Computed values

## WSi2 (space group I4/mmm), fluorine interstitial (F_i), ground-state configuration, F adjacent to 1 Si and 1 W
DFT-r2SCAN results
smallest ħω of the three localized F modes in a rigid host lattice: 20 meV
intermediate ħω of the three localized F modes in a rigid host lattice: 20 meV
highest of the three localised-mode energies of fluorine (frozen host): 110 meV

## NiSi2 (space group Fm-3m), one F atom captured by the Ni monovacancy, F coordinated to 2 Si, one Si atom shifted from its own site onto the Ni sublattice
DFT-r2SCAN results
smallest ħω of the three localized F modes in a rigid host lattice: 23 meV
intermediate ħω of the three localized F modes in a rigid host lattice: 40 meV
highest of the three localised-mode energies of fluorine (frozen host): 52 meV

## Ti2AlN (space group P63/mmc), F trapped at a vacancy of Ti, F next to 1 Al and 2 Ti
DFT-r2SCAN results
smallest ħω of the three localized F modes in a rigid host lattice: 35 meV
intermediate ħω of the three localized F modes in a rigid host lattice: 39 meV
highest of the three localised-mode energies of fluorine (frozen host): 67 meV